First-principles data

Crystal & System & Functional & Remark & a_iso(¹¹B) [MHz] & b(¹¹B) (A∥ = a + 2b) [MHz] \\
\hline
hexagonal boron nitride & boron–magnesium defect pair (BN–MgB), at the measured lattice, charge +2, spin 1/2, about Cs symmetry, nucleus: B with 3 N at 1.44 to 1.47 Å, 2.66 Å from the atom with the most spin, mean of 2 alike & HSE06 hybrid DFT & in a test radical the isotropic part was over 25% off the all-electron value & 5.45 & 0.92 \\